DFT results

compound & case & theory & remark & result \\
\hline
gas-phase reaction SnMe3(NHEt) → SnMe3(NH2) + C2H4 & - & PBE0-D3(BJ) & not checked against measurements & ΔH‡ (298 K), one step 246.7 kJ mol⁻¹; Δ‡S (one step, 298 K, 1 bar) 0 J/(mol K) \\
gas-phase reaction Al(NMe2)3 → AlH(NMe2)2 + MeN=CH2 & - & r2SCAN-D4//PBE0-D3(BJ) & not checked against measurements; the saddle lies below the separated products & ΔH‡ (298 K), one step 165.7 kJ mol⁻¹ \\
gas-phase reaction of RhCl(CO) with CH₃CH₂I giving the oxidative-addition product Rh(C₂H₅)ClI(CO) & - & PBE0-D3(BJ)//ωB97X-D3(BJ) & the same calculation in ωB97M-V missed its lab check on activation energies; backside and radical paths weren't searched & activation enthalpy at 298 K relative to the separated reactants on the singlet surface -40.6 kJ mol⁻¹ \\
gas-phase reaction Al(C2H5)2(hfac) → AlH(C2H5)(hfac) + C2H4 & hfac: hexafluoroacetylacetonate & r2SCAN-D4//PBE0-D3(BJ) & the same calculation in ωB97M-V missed its lab check on main-group barriers & enthalpy of activation at 298 K for a single step 197.2 kJ mol⁻¹ \\
gas-phase silylation reaction TiI₄ + Si₂Cl₆ → Ti(SiCl₃)I₃ + SiCl₃I & - & PBE0-D3(BJ)//ωB97X-D3(BJ) & not checked against measurements & activation enthalpy at 298 K relative to the separated reactants on the singlet surface 200.5 kJ mol⁻¹ \\
gas-phase reaction Hf(CH3)2Cp2 + cyclo[OSiH2OSiH2] → Hf(OSiH2OSiH2CH3)(CH3)Cp2 & second reactant: a molecular model of a siloxane ring of two Si; surface modeled: silica & ωB97M-V//ωB97X-D3(BJ) & not checked against measurements & activation enthalpy at 298 K relative to the separated reactants on the singlet surface 1.4 kJ mol⁻¹ \\
gas-phase reaction GeH3(SH) → GeH2 + H2S & - & CCSD(T)//PBE0-D3(BJ) & not checked against measurements & ΔH‡ (298 K), one step 203.1 kJ mol⁻¹ \\
the gas-phase abstraction SiH2Cl2 + SiH3 → SiH2Cl + SiH3Cl & - & CCSD(T)//ωB97X-D3(BJ) & the same calculation in ωB97M-V missed its lab check on activation energies & ΔH‡ (298 K, doublet path, vs. separated reactants) 82.8 kJ mol⁻¹ \\
gas-phase reaction V(NEt2)4 → VH(NEt2)3 + EtN=CHMe & - & ωB97M-V//PBE0-D3(BJ) & not checked against measurements & ΔH‡ (298 K), one step 196.0 kJ mol⁻¹; single-step barrier height in Gibbs free energy at 298 K and 1 bar 201 kJ mol⁻¹; single-step barrier height in Gibbs free energy at 500 K and 1 bar 203 kJ mol⁻¹; single-step barrier height in Gibbs free energy at 700 K and 1 bar 204 kJ mol⁻¹ \\
gas-phase reaction Al(CH3CH(CH2)CH3)2I → Al(CH3CH(CH2)CH3)(CH3)I + CH3CHCH2 & - & PBE0-D3(BJ) & the same calculation in ωB97M-V missed its lab check on main-group barriers & enthalpy of activation at 298 K for a single step 141.6 kJ mol⁻¹; ΔS‡ at 298 K and 1 bar for one step -10 J/(mol K) \\
the gas-phase reaction Hf(CH3O)(MeCp)2(CH3) + HOSiH2OSiH2OH → Hf(OSiH2OSiH2OH)(CH3O)(MeCp)2 + CH4 & second reactant: a molecular model of a pair of neighbouring silanols; surface modeled: silica & ωB97M-V//ωB97X-D3(BJ) & not checked against measurements; a proton relay through the neighboring OH wasn't searched, and can be far lower & activation enthalpy at 298 K relative to the separated reactants on the singlet surface 1.3 kJ mol⁻¹ \\
gas-phase reaction SeH(NH2) → Se + NH3 & - & PBE0-D3(BJ) & not checked against measurements; the products need a change of spin & ΔH‡ (298 K), one step 150.9 kJ mol⁻¹; Δ‡S (one step, 298 K, 1 bar) -1 J/(mol K) \\
reaction WOCl₄(g) + SiH₃N(CH₃)₂(g) → WO(N(CH₃)₂)Cl₃(g) + SiH₃Cl(g) & - & r2SCAN-D4//ωB97X-D3(BJ) & not checked against measurements & activation enthalpy at 298 K relative to the separated reactants on the singlet surface 19.8 kJ mol⁻¹ \\
gas-phase reaction Nb(OEt)5 + H2O → Nb(OH)(OEt)4 + EtOH & - & ωB97M(2)//PBE0-D3(BJ) & not checked against measurements; the saddle lies below the separated products; the reactants first form a complex; the barrier from the reactants' complex may be much higher & ΔH^‡ at 298 K for one step, referenced to isolated reactants -17.5 kJ mol⁻¹ \\
gas-phase reaction Zr(NMe2)3(StBu) → Zr(NMe2)3(SH) + Me2C=CH2 & - & ωB97M(2)//ωB97M-V & not checked against measurements & ΔH‡ (298 K), one step 234.5 kJ mol⁻¹ \\
gas-phase reaction BCl2(NHiPr) → BCl2(NH2) + propene & - & r2SCAN-D4//PBE0-D3(BJ) & not checked against measurements & ΔH‡ (298 K), one step 300.5 kJ mol⁻¹ \\